Calculated properties

PET-OMat-S (machine-learned potential) gives a neutral C vacancy (site 1 of 4) in Ge3SiC4 (Pm) (32-atom cell, from the pure elements) an E_form of -1.38 eV.
r²SCAN+rVV10 predicts that neutral V(Se) (next to 2 Cr, 1 Ga and 1 Zn) in rhombohedral Zn2Cr3GaSe8 (R-3m) (28 atoms per supercell, pure elements as reference) (remark: not the ground state; doubtful: it includes the strain energy of another functional's geometry) has an E_form of 3.19 eV.
r²SCAN+SOC predicts that neutral Cu(Au) (next to 2 Au and 10 Cu) in triclinic Au3Cu7 (P-1) (30-atom cell, Cu-rich growth conditions) (remark: doubtful: it includes the strain energy of another functional's geometry) has an E_form of 0.11 eV.
HSE predicts that neutral C(i) in orthorhombic NiAg2Cu5 (Pmmm) (32 atoms per supercell, pure elements as reference) (remark: doubtful: it includes the strain energy of another functional's geometry) has an E_form of 1.57 eV.